Calculated properties

| Formula | Space group | System | Method | Result |
|---|---|---|---|---|
| SrZnPF | P4/nmm, #129 | - | r2SCAN | elastic shear modulus 38.2 GPa; modulus of elasticity in tension 95.9 GPa; Poisson coefficient 0.26; calculated density 4.64 g/cm^3; bulk modulus 64.8 GPa; universal anisotropy index (5G_V/GR + KV/KR − 6) 0.35 |
| MoB₂ | P6₃/mmc, #194 | - | r2SCAN | unscreened Drude plasma energy 5.41 eV; minimum unscreened ħω_p over polarizations 4.84 eV; localized surface plasmon resonance quality factor −ε1/ε2 at 633 nm 0.24; solar absorptance at zero transmittance 43 %; visible light transmission (VLT) through a 10 nm film 34 %; width of the photon-energy range with hyperbolic dispersion 0.00 eV |
| MgAgSn | I4/mmm, #139 | - | r2SCAN | electronic DOS at the Fermi energy 0.32 per eV per atom |
| Cd2TeSe | P3m1 | - | r2SCAN+rVV10 | conduction-band effective mass parallel to the ab plane 0.11 m_0; conduction-band effective mass along c 0.10 m_0 |
| TiPd₃In₂ | Cmmm, #65 | - | r2SCAN | avg. Im ε_inter for λ from 800 to 2500 nm 36 |
| RaCo2N2 | I4/mcm | - | r2SCAN | Vzz(Ra) -19.7 ×10²¹ V/m²; electric field gradient asymmetry η at the radium nucleus 0.05; Vzz(Co) -3.42 ×10²¹ V/m²; electric field gradient asymmetry η at the cobalt nucleus 0.28; Co quadrupolar coupling constant CQ (absolute value) 34.8 MHz; highest zero-field quadrupole resonance frequency of the Co nuclei 7.39 MHz |
| Sr₂CrO₅ | C2/m, #12 | - | r2SCAN + SOC | VB spin splitting 0.00 meV; k-linear spin-splitting coefficient of the valence band 0.00 eV Å; magnitude of the conduction-band spin splitting 0.00 meV; spin-splitting parameter α of the conduction band 0.00 eV Å |
| SrYbSi₄N₇ | P6₃mc, #186 | - | r2SCAN | Yb spin moment magnitude (with SOC) 0.84 μB; net spin moment with SOC 0.91 μB per formula unit |
| C₂H₇N | P2₁/c, #14 | - | r2SCAN+rVV10 | effective mass of electrons at an angle of 4° to [101̄] 1.3 m_0; electron effective mass along [010] 3.3 m_0; effective mass of electrons at an angle of 16° to [101] 5.1 m_0 |
| Nb2Fe3Ru | R-3m | - | r2SCAN | average Bader volume per Nb atom 14.9 Å³; average Bader volume per Fe atom 12.5 Å³; average Bader volume per Ru atom 17.8 Å³ |
| Ba2OsH6 | Fm-3m | - | r2SCAN | minimum osmium–hydrogen bond distance d_min 1.73 Å; minimum barium–hydrogen bond distance d_min 2.86 Å |
| Sr₄SbTe₂Br | I4/mmm, #139 | - | r2SCAN+rVV10 | hole effective mass mh* in the (001) plane 0.51 m_0; hole eff. mass (c direction) 0.93 m_0 |
| ScPd₅ | P6̄2m, #189 | - | r2SCAN | average Bader volume per Sc atom 9.9 Å³; average Bader volume per Pd atom 16.6 Å³ |
| Cu₃MnTe₄ | P4̄3m, #215 | - | r2SCAN+rVV10 | N(EF) with SOC 0.50 per eV per atom |
| Zr₂Ni₂In | P4/mbm, #127 | - | r2SCAN | avg. Im ε_inter for λ from 800 to 2500 nm 35 |
| Ag₂Mg(CO₃)₂ | C2/m, #12 | - | r2SCAN | ΔEf -1.42 eV/atom |
| Ba₃LaRhO₆ | R3̄c, #167 | - | r2SCAN | splitting of the top two valence bands 0.00 eV |
| BaMnTcO₆ | P312, #149 | - | HSE06 | calculated band gap 1.98 eV |
| Li₄Co₃O₇ | P1̄, #2 | - | r2SCAN+U | average Li Bader charge 0.90 e; average Co Bader charge 1.54 e; average O Bader charge -1.17 e |
| Rb₃FeF₆ | Fm3̄m, #225 | - | r2SCAN+U | average Bader volume per Rb atom 26.7 Å³; average Bader volume per Fe atom 7.1 Å³; average Bader volume per F atom 16.8 Å³ |
| Zr4MnRu3 | P4/mmm | - | r2SCAN | real dielectric function ε1(633 nm) 3.1; absorptive part ε2 of the complex permittivity for 633 nm light 22 |
| Sr2NbMoO6 | C2/m | - | r2SCAN+U | conduction-band density-of-states effective mass 1.8 m_0; effective DOS Nc (T = 300 K) 5.9e+19 cm^-3; CB1–CB2 separation within the CBM spin channel 0.51 eV; hole eff. mass 2.5 m_0; hole density-of-states effective mass 4.2 m_0; NV (300 K) 2.1e+20 cm^-3 |
| LaGeTeO₆ | P312, #149 | - | r2SCAN | elastic constant C11 236 GPa; elastic constant C12 146 GPa; elastic constant C13 93.7 GPa; elastic constant C33 173 GPa; elastic constant C44 56.0 GPa; elastic constant C15 -18.1 GPa |
| La₂Fe₃IrGe₄ | P4̄m2, #115 | - | r2SCAN | calculated band gap 0.00 eV |
| Cs₂YF₅ | P4/mmm, #123 | - | r2SCAN shifted to the HSE06 gap | E_onset (direct absorption, α = 1/μm) 8.33 eV; calculated optical absorption onset relative to Eg 0.14 eV; E_onset (direct absorption, α = 10/μm) 9.88 eV; direct optical absorption coefficient α at λ = 589 nm 0.00 per μm; ideal PCE at 0.5 μm absorber thickness (direct transitions only) 0.0 % |
| Mg₆Rh₂Ir | P3̄m1, #164 | 193Ir Mössbauer effect | r2SCAN | Ir isomer shift relative to Ir metal -0.25 mm/s |
| C₁₆H₁₄AuI₃N₂S₄ | P2₁/m, #11 | - | r2SCAN+rVV10 | N 2p PDOS per atom integrated over occupied states 3.0; DOS-weighted average of E − E_VBM over occupied N 2p states -6.80 eV; H 1s PDOS per atom integrated over occupied states 0.7; DOS-weighted average of E − E_VBM over occupied H 1s states -6.19 eV; Au 5d PDOS per atom integrated over occupied states 9.6; DOS-weighted average of E − E_VBM over occupied Au 5d states -2.68 eV |
| ScMn₆P₄ | P6̄m2, #187 | - | r2SCAN | ΔEf -0.74 eV/atom |
| BiAsO₃ | P2₁/m, #11 | - | r2SCAN+rVV10 | conduction-band effective mass 0.64 m_0 |
| SrCeP₂ | R3̄m, #166 | - | r2SCAN+rVV10 | minimum cerium–phosphorus bond distance d_min 2.86 Å; minimum strontium–phosphorus bond distance d_min 3.11 Å |
| Ba2Au7Ga | P-4m2 | - | r2SCAN | (ρλ)_max (worst transport axis) 47.4 ×10⁻¹⁶ Ω m² |
| Hf₄NbC₅ | R3̄m, #166 | - | r2SCAN | real dielectric function ε1(633 nm) 5.8; absorptive part ε2 of the complex permittivity for 633 nm light 14 |